According to r²SCAN, Li2ZnTiO4 [C2221] has a density ρ of 3.42 g/cm^3, a ΔE vs. competing phases of 43 meV/atom and a cohesive energy E_c of 5.10 eV/atom.